DFT results

Ra2SrCl6 (space group P-6) by r2SCAN+rVV10 => lowest optical vibration -29 cm⁻¹, top vibration frequency 232 cm⁻¹
orthorhombic TlPbCl3 (space group Cmcm) by r2SCAN+rVV10 => net moment 0.0 μB per atom
tetragonal Ni6GaTe2 (space group I4mm) by PBEsol => product of λ and the phonons' mean square energy 61 meV², logarithmic mean energy of the phonons that couple 14.2 meV
cubic TiNb2Cd (space group F-43m) by r2SCAN+rVV10 => volume 18 Å³ per atom
ScAcO3 (space group Imma) by HSE06 => calculated band gap 5.7 eV
tetragonal CaMg4Sn2Ge (space group P4/mmm) by r2SCAN => energy of formation -0.4 eV per atom
hexagonal LaBeSi (space group P-6m2) by r2SCAN => net moment 0.2 μB per atom
cubic Na3NXe (space group Pm-3m) by HSE06 => calculated band gap 0.7 eV
rhombohedral La3Pt2 (space group R-3) by r2SCAN => density 9.58 g/cm³, energy above competing phases 11 meV/atom, cohesive energy 5.68 eV/atom, states at Fermi level 0.89 per eV per atom
RhH (space group Fm-3m) by r2SCAN => density 10.63 g/cm³, energy above competing phases 68 meV/atom, cohesive energy 3.84 eV/atom, states at Fermi level 0.50 per eV per atom
tetragonal Sr2MgO2Cl2 (space group I4/mmm) by r2SCAN+rVV10 => ratio of the heavier carrier's mean mass to the lighter one's 3.53
orthorhombic ZrNi2Pt (space group Cmcm) by r2SCAN => density 11.93 g/cm³, energy above competing phases -28 meV/atom, cohesive energy 5.88 eV/atom, states at Fermi level 0.27 per eV per atom
tetragonal Sb2O3 (space group P42/nmc) by r2SCAN+rVV10 => density 6.12 g/cm³, energy above competing phases 49 meV/atom, cohesive energy 4.23 eV/atom [experiment: Sb2O3 (phase not stated): density = 5.82 g/cm³, cohesive energy = 4.14 eV per atom (heats of formation)]
K2LiNbO4 (space group I-4) by r2SCAN => density 3.10 g/cm³, energy above competing phases 26 meV/atom, cohesive energy 5.08 eV/atom
AcSb2O4I (space group Amm2) by r2SCAN+rVV10 => calculated band gap 1.9 eV
Ca3PN (space group Pm-3m) by HSE06 => calculated least direct gap 1.61 eV
tetragonal K2AgPS4 (space group I-4) by r2SCAN => net moment 0.0 μB per atom
In2TeSe2 (space group I41md), gap: own, wavelength: 589, thickness: 500 by PBEsol with independent particles and PBEsol's gap => electronic permittivity by independent particles 7.83
rhombohedral NaBO2 (space group R-3c) by r2SCAN (remark: without LO-TO splitting) => top optical phonon 1565 cm⁻¹
cubic Pt4Al5Si3 (space group P-43m), wavelength: 532, thickness: 10 by PBEsol, from the optical spectrum => plasma energy of the free electrons 5.63 eV
Mn5Si3-type Zr5Si3 by r2SCAN => spin polarisation of the current, negative for the minority spin 0.0 %, lowest plasma frequency of any direction 2.42 eV, highest plasma frequency of any direction 3.38 eV, resistivity times mean free path 26.4 10⁻¹⁶ Ω m², resistivity times mean free path, along the best axis 19.2 10⁻¹⁶ Ω m², resistivity times mean free path, along the worst axis 32.5 10⁻¹⁶ Ω m²
Cs2ZnBr4 (space group Pnma) by r2SCAN+rVV10 => lowest optical vibration at Γ 17 cm⁻¹, highest vibration at Γ, with the longitudinal shift 235 cm⁻¹
orthorhombic CdBrCl (space group Pnma) by the Bethe-Salpeter equation (on r2SCAN's bands) => binding energy of the lowest singlet exciton by the Bethe-Salpeter equation 0.412 eV, height of the first bright exciton above the lowest singlet 70 meV, total oscillator strength of the first bright exciton 0.59 per nm³, best-polarised oscillator strength of the first bright exciton 1.8 per nm³
monoclinic LiMg2Zn2P3 (space group Cm) by r2SCAN => net moment 0.0 μB per atom